transition-state theory on r2SCAN+rVV10 (no better than guessing on published processes) gives the initial uptake of bis(cyclopentadienyl)cobalt after the inhibitor bis(dimethylamino)dimethylsilane (100 Pa; a full layer wherever it stays) on pristine Cu(111) compared to a-SiO2 with a surface OH density of 4.1 per nm² (at 10 Pa precursor) (remark: this method missed its lab check on sticking probabilities; first steps on ideal surfaces, not a film's selectivity; one patch of a glass that a learned potential made; the slab has a lower form; this approach missed its lab check on selectivity; uptake on Cu(111) may be too high; uptake on SiO2 may be too high) an orders of magnitude by which uptake on Cu(111) is faster than on SiO2 at 150 °C of 23.9, an orders of magnitude by which uptake on Cu(111) is faster than on SiO2 at 250 °C of 19.2 and an orders of magnitude by which uptake on Cu(111) is faster than on SiO2 at 350 °C of 16.1.